{"formula": "single water molecule incorporated molecularly or as two hydroxyl groups in amorphous InGaZnO4 with a low density of 5.53 g cm⁻³", "case": "at a site beside a void where it rests at charge 0 as two hydroxyls, with O bonded to In at 2.11 Å, In at 2.16 Å, and O bonded to Ga at 1.89 Å, Zn at 2.02 Å", "xc": "DFT (r2SCAN)", "remark": "a learned potential made the glass; not checked against measurements, and a related check on crystals missed; one site in one model", "energy as two hydroxyls less that as the whole molecule [eV]": -0.80}
{"formula": "one added water molecule (whole or as two hydroxyls) in amorphous Ga-Zn oxide (Ga:Zn = 1:5)", "case": "void-adjacent site average", "xc": "hybrid DFT (HSE06)", "remark": "a learned potential made the glass; not checked against measurements, and a related check on crystals missed", "energy as two hydroxyls less that as the whole molecule [eV]": -0.72}
{"formula": "one added water molecule (whole or as two hydroxyls) in amorphous In-Ga-Zn oxide (In:Ga:Zn = 3:1:2)", "case": "at a site beside a void where it rests at charge 0 as two hydroxyls, with O bonded to Zn at 2.05 Å, In at 2.23 Å, In at 2.36 Å, and O bonded to In at 2.07 Å, In at 2.15 Å", "xc": "DFT (r2SCAN)", "remark": "a learned potential made the glass; not checked against measurements, and a related check on crystals missed; one site in one model", "energy as two hydroxyls less that as the whole molecule [eV]": -0.25}
{"formula": "one added water molecule (whole or as two hydroxyls) in amorphous In-Zn oxide (In:Zn = 1:1)", "case": "void-adjacent site average", "xc": "HSE06 (relaxed in HSE06)", "remark": "a learned potential made the glass; not checked against measurements, and a related check on crystals missed", "energy as two hydroxyls less that as the whole molecule [eV]": -0.65}
{"formula": "one added water molecule (whole or as two hydroxyls) in amorphous In-Zn oxide (In:Zn = 1:5)", "case": "at a site beside a void where it rests at charge 0 as two hydroxyls, with O bonded to Zn at 1.97 Å, Zn at 2.07 Å, Zn at 2.10 Å, and O bonded to Zn at 1.94 Å, Zn at 2.01 Å, In at 2.21 Å", "xc": "DFT (r2SCAN)", "remark": "a learned potential made the glass; not checked against measurements, and a related check on crystals missed; one site in one model", "energy as two hydroxyls less that as the whole molecule [eV]": -0.95}
{"formula": "H2O/2OH defect from one additional water molecule in amorphous In-Ga-Zn-O (cation composition 4:1:1)", "case": "at a site beside a void where it rests at charge 0 as two hydroxyls, with O bonded to In at 2.29 Å, In at 2.30 Å, In at 2.36 Å, and O bonded to In at 2.16 Å, In at 2.26 Å, In at 2.29 Å", "xc": "HISS", "remark": "a learned potential made the glass; not checked against measurements, and a related check on crystals missed; one site in one model; includes a lasting rearrangement of the glass", "energy as two hydroxyls less that as the whole molecule [eV]": -0.90}
{"formula": "one added water molecule (whole or as two hydroxyls) in amorphous In-Ga oxide (In:Ga = 2:1)", "case": "at a site beside a void where it rests at charge 0 as two hydroxyls, with O bonded to Ga at 1.88 Å, Ga at 1.98 Å, and O bonded to In at 2.14 Å, In at 2.20 Å", "xc": "HISS", "remark": "a learned potential made the glass; not checked against measurements, and a related check on crystals missed; one site in one model", "energy as two hydroxyls less that as the whole molecule [eV]": -0.13}
{"formula": "H2O/2OH defect from one additional water molecule in amorphous In-Ga-Zn-O (cation composition 1:3:2)", "case": "at a site beside a void where it rests at charge 0 as two hydroxyls, with O bonded to Ga at 1.91 Å, Zn at 2.05 Å, and O bonded to Zn at 2.03 Å, Zn at 2.06 Å, In at 2.17 Å", "xc": "hybrid DFT (HSE06)", "remark": "a learned potential made the glass; not checked against measurements, and a related check on crystals missed; one site in one model; includes a lasting rearrangement of the glass", "energy as two hydroxyls less that as the whole molecule [eV]": -1.33}
{"formula": "H2O/2OH defect from one additional water molecule in amorphous In-Ga-Zn-O (cation composition 3:1:1)", "case": "at a site beside a void where it rests at charge 0 as two hydroxyls, with O bonded to Ga at 1.89 Å, In at 2.23 Å, and O bonded to Ga at 1.97 Å, In at 2.23 Å", "xc": "DFT (r2SCAN)", "remark": "a learned potential made the glass; not checked against measurements, and a related check on crystals missed; one site in one model", "energy as two hydroxyls less that as the whole molecule [eV]": -0.19}
{"formula": "H2O/2OH defect from one additional water molecule in amorphous In-Ga-Zn-O (cation composition 3:2:1)", "case": "at a site beside a void where it rests at charge 0 as two hydroxyls, with O bonded to Ga at 1.85 Å, In at 2.07 Å, and O bonded to Ga at 1.98 Å, In at 2.22 Å, In at 2.53 Å", "xc": "DD-PBE0", "remark": "a learned potential made the glass; not checked against measurements, and a related check on crystals missed; one site in one model", "energy as two hydroxyls less that as the whole molecule [eV]": -0.61}
{"formula": "one added water molecule (whole or as two hydroxyls) in amorphous In-Ga oxide (In:Ga = 1:2)", "case": "void-adjacent site average", "xc": "HISS", "remark": "a learned potential made the glass; not checked against measurements, and a related check on crystals missed", "energy as two hydroxyls less that as the whole molecule [eV]": -0.79}
{"formula": "H2O/2OH defect from one additional water molecule in amorphous In-Ga-Zn-O (cation composition 2:1:1)", "case": "at a site beside a void where it rests at charge 0 as two hydroxyls, with O bonded to In at 2.14 Å, In at 2.14 Å, and O bonded to Zn at 2.06 Å, In at 2.12 Å", "xc": "DD-PBE0", "remark": "a learned potential made the glass; not checked against measurements, and a related check on crystals missed; one site in one model", "energy as two hydroxyls less that as the whole molecule [eV]": -0.46}
{"formula": "H2O/2OH defect from one additional water molecule in amorphous In-Ga-Zn-O (cation composition 10:1:1)", "case": "at a site beside a void where it rests at charge 0 as two hydroxyls, with O bonded to In at 2.12 Å, In at 2.14 Å, and O bonded to In at 2.12 Å, In at 2.18 Å", "xc": "HISS", "remark": "a learned potential made the glass; not checked against measurements, and a related check on crystals missed; one site in one model", "energy as two hydroxyls less that as the whole molecule [eV]": -0.74}
{"formula": "one added water molecule (whole or as two hydroxyls) in amorphous In-Zn oxide (In:Zn = 1:2)", "case": "at a site beside a void where it rests at charge 0 as two hydroxyls, with O bonded to Zn at 2.02 Å, In at 2.15 Å, In at 2.26 Å, and O bonded to Zn at 2.01 Å, Zn at 2.04 Å, In at 2.16 Å", "xc": "DD-PBE0", "remark": "a learned potential made the glass; not checked against measurements, and a related check on crystals missed; one site in one model", "energy as two hydroxyls less that as the whole molecule [eV]": -0.67}
{"formula": "H2O/2OH defect from one additional water molecule in amorphous In-Ga-Zn-O (cation composition 1:3:6)", "case": "at a site beside a void where it rests at charge 0 as two hydroxyls, with O bonded to Ga at 1.86 Å, Ga at 1.90 Å, and O bonded to Zn at 1.97 Å, Zn at 2.04 Å, Zn at 2.07 Å", "xc": "HSE06 (relaxed in HSE06)", "remark": "a learned potential made the glass; not checked against measurements, and a related check on crystals missed; one site in one model", "energy as two hydroxyls less that as the whole molecule [eV]": -1.10}
{"formula": "one H2O molecule incorporated in a-In2O3 (intact or as two OH groups)", "case": "at a site beside a void where it rests at charge 0 as two hydroxyls, with O bonded to In at 2.18 Å, In at 2.22 Å, In at 2.27 Å, and O bonded to In at 2.19 Å, In at 2.20 Å, In at 2.35 Å", "xc": "DD-PBE0", "remark": "a learned potential made the glass; not checked against measurements, and a related check on crystals missed; one site in one model", "energy as two hydroxyls less that as the whole molecule [eV]": -0.11}
{"formula": "H2O/2OH defect from one additional water molecule in amorphous In-Ga-Zn-O (cation composition 2:1:2)", "case": "at a site beside a void where it rests at charge 0 as two hydroxyls, with O bonded to Zn at 1.90 Å, In at 2.18 Å, and O bonded to Zn at 2.06 Å, Zn at 2.16 Å, Zn at 2.22 Å", "xc": "HISS", "remark": "a learned potential made the glass; not checked against measurements, and a related check on crystals missed; one site in one model; includes a lasting rearrangement of the glass", "energy as two hydroxyls less that as the whole molecule [eV]": -0.20}
{"formula": "H2O/2OH defect from one additional water molecule in amorphous In-Ga-Zn-O (cation composition 2:3:1)", "case": "at a site beside a void where it rests at charge 0 as two hydroxyls, with O bonded to Ga at 1.93 Å, In at 2.21 Å, and O bonded to Zn at 2.04 Å, In at 2.19 Å", "xc": "DFT (r2SCAN)", "remark": "a learned potential made the glass; not checked against measurements, and a related check on crystals missed; one site in one model", "energy as two hydroxyls less that as the whole molecule [eV]": -0.90}
{"formula": "H2O/2OH defect from one additional water molecule in amorphous In-Ga-Zn-O (cation composition 5:1:3)", "case": "at a site beside a void where it rests at charge 0 as two hydroxyls, with O bonded to In at 2.09 Å, In at 2.21 Å, and O bonded to Zn at 2.06 Å, In at 2.16 Å, In at 2.45 Å", "xc": "DFT (r2SCAN)", "remark": "a learned potential made the glass; not checked against measurements, and a related check on crystals missed; one site in one model; includes a lasting rearrangement of the glass", "energy as two hydroxyls less that as the whole molecule [eV]": -1.03}
{"formula": "one H2O molecule incorporated in a-Ga2O3 (intact or as two OH groups)", "case": "at a site beside a void where it rests at charge 0 as two hydroxyls, with O bonded to Ga at 1.92 Å, Ga at 1.94 Å, and O bonded to Ga at 1.88 Å, Ga at 1.95 Å", "xc": "HISS", "remark": "a learned potential made the glass; not checked against measurements, and a related check on crystals missed; one site in one model", "energy as two hydroxyls less that as the whole molecule [eV]": -0.89}
{"formula": "one added water molecule (whole or as two hydroxyls) in amorphous In-Zn oxide (In:Zn = 5:1)", "case": "at a site beside a void where it rests at charge 0 as two hydroxyls, with O bonded to In at 2.17 Å, In at 2.30 Å, In at 2.34 Å, and O bonded to In at 2.17 Å, In at 2.32 Å, In at 2.58 Å", "xc": "HISS", "remark": "a learned potential made the glass; not checked against measurements, and a related check on crystals missed; one site in one model", "energy as two hydroxyls less that as the whole molecule [eV]": -0.53}
{"formula": "one added water molecule (whole or as two hydroxyls) in amorphous In-Ga oxide (In:Ga = 1:5)", "case": "at a site beside a void where it rests at charge 0 as two hydroxyls, with O bonded to Ga at 1.85 Å, Ga at 2.17 Å, and O bonded to Ga at 1.87 Å, Ga at 1.94 Å", "xc": "DFT (r2SCAN)", "remark": "a learned potential made the glass; not checked against measurements, and a related check on crystals missed; one site in one model", "energy as two hydroxyls less that as the whole molecule [eV]": -0.14}
{"formula": "one added water molecule (whole or as two hydroxyls) in amorphous Ga-Zn oxide (Ga:Zn = 1:1)", "case": "at a site beside a void where it rests at charge 0 as two hydroxyls, with O bonded to Ga at 2.01 Å, Zn at 2.10 Å, Ga at 2.14 Å, and O bonded to Ga at 2.01 Å, Zn at 2.04 Å", "xc": "DFT (r2SCAN)", "remark": "a learned potential made the glass; not checked against measurements, and a related check on crystals missed; one site in one model", "energy as two hydroxyls less that as the whole molecule [eV]": -0.26}
{"formula": "one added water molecule (whole or as two hydroxyls) in amorphous In-Zn oxide (In:Zn = 1:3)", "case": "at a site beside a void where it rests at charge 0 as two hydroxyls, with O bonded to Zn at 2.00 Å, Zn at 2.20 Å, In at 2.30 Å, and O bonded to Zn at 2.04 Å, Zn at 2.15 Å, Zn at 2.19 Å", "xc": "HISS", "remark": "a learned potential made the glass; not checked against measurements, and a related check on crystals missed; one site in one model; includes a lasting rearrangement of the glass", "energy as two hydroxyls less that as the whole molecule [eV]": -0.13}
{"formula": "H2O/2OH defect from one additional water molecule in amorphous In-Ga-Zn-O (cation composition 1:2:1)", "case": "void-adjacent site average", "xc": "DFT (r2SCAN)", "remark": "a learned potential made the glass; not checked against measurements, and a related check on crystals missed", "energy as two hydroxyls less that as the whole molecule [eV]": -0.53}
{"formula": "H2O/2OH defect from one additional water molecule in amorphous In-Ga-Zn-O (cation composition 1:1:2)", "case": "at a site beside a void where it rests at charge 0 as two hydroxyls, with O bonded to Zn at 1.92 Å, Zn at 2.08 Å, In at 2.35 Å, and O bonded to Ga at 1.83 Å, Zn at 1.97 Å", "xc": "HISS", "remark": "a learned potential made the glass; not checked against measurements, and a related check on crystals missed; one site in one model", "energy as two hydroxyls less that as the whole molecule [eV]": -0.99}
{"formula": "one added water molecule (whole or as two hydroxyls) in amorphous In-Ga oxide (In:Ga = 3:1)", "case": "void-adjacent site average", "xc": "hybrid DFT (HSE06)", "remark": "a learned potential made the glass; not checked against measurements, and a related check on crystals missed", "energy as two hydroxyls less that as the whole molecule [eV]": -0.64}
{"formula": "one added water molecule (whole or as two hydroxyls) in amorphous Ga-Zn oxide (Ga:Zn = 1:2)", "case": "at a site beside a void where it rests at charge 0 as two hydroxyls, with O bonded to Ga at 1.90 Å, Zn at 2.02 Å, Zn at 2.43 Å, and O bonded to Zn at 1.96 Å, Zn at 1.97 Å", "xc": "hybrid DFT (HSE06)", "remark": "a learned potential made the glass; not checked against measurements, and a related check on crystals missed; one site in one model", "energy as two hydroxyls less that as the whole molecule [eV]": -0.35}
{"formula": "one added water molecule (whole or as two hydroxyls) in amorphous In-Zn oxide (In:Zn = 2:1)", "case": "at a site beside a void where it rests at charge 0 as two hydroxyls, with O bonded to Zn at 2.00 Å, In at 2.17 Å, In at 2.56 Å, and O bonded to Zn at 1.93 Å, Zn at 1.98 Å, In at 2.55 Å", "xc": "DD-PBE0", "remark": "a learned potential made the glass; not checked against measurements, and a related check on crystals missed; one site in one model", "energy as two hydroxyls less that as the whole molecule [eV]": -0.64}